DFT results

RhSi [Pnma], interstitial Au by r²SCAN (remark: not checked against measurements; it pushes an atom of Rh off its site) → solution energy (against bulk Au) 3.90 eV
N$_{2}$H$_{4}$* → 2 NH$_{2}$* step on Ru(0001) bearing an adlayer of 2.9 PF$_{3}$/nm², surface cell area 1.02 nm² by rev-vdW-DF2 → N-N distance in the transition state (breaking bond) 1.96 Å, magnitude of the transition state's imaginary frequency (rigid slab) 345 cm-1, net Bader charge on the adsorbate in the transition state -0.07 e, zero-point correction to the forward barrier -0.12 eV